Q: What does DFT (r2SCAN) give for TlIn3ZrTe4 in P-1?
A: The Tl4ZrTe4–In4ZrTe4 mixing energy (C2/m endmembers as reference) is -3.411 meV/atom.